Calculated properties

Ga3B2NAs4 (space group R3m) by HSE03 -> DOS within ~0.2 eV of EF 0.043 states/eV per atom
TiPt8 (space group I4/mmm) by r2SCAN-L -> DOS within ~0.2 eV of EF 0.955 states/eV per atom
PdPtNiSi3 (space group R3m) by LDA -> DOS within ~0.2 eV of EF 0.364 states/eV per atom
Ca2Cu2In (space group Immm) by PBEsol -> DOS within ~0.2 eV of EF 0.454 states/eV per atom, Drude ħω_p (rms average over x, y and z) 4.372 eV, product of resistivity and electron mean free path, averaged over directions 16.98 10⁻¹⁶ Ω m²